{"compound": "aqueous [Ge(C2H4NO2)2(OH)4]²⁻", "system": "octahedral, singlet, ligand bound by 2 amine N; ligand, in any protonation state: glycinate", "method": "ωB97M-V/SMD//B3LYP-D4 with no outer waters", "IAO partial charge of Ge [e]": 1.62, "mean intrinsic atomic orbital charge per glycinate ligand [e]": -0.69, "average IAO charge per hydroxide ligand [e]": -0.56, "charge of the most positive hydrogen atom in the intrinsic atomic orbital basis [e]": 0.382}